Calculated properties

Co4Zr3Ti (Pmmm)
functional: WC
calculated energy gap: 0.00 eV